First-principles data

compound; space group; method; onset of direct absorption at 10 per μm [eV]
CuGeSbO5; C2/c; r2SCAN shifted to the HSE06 gap; 1.02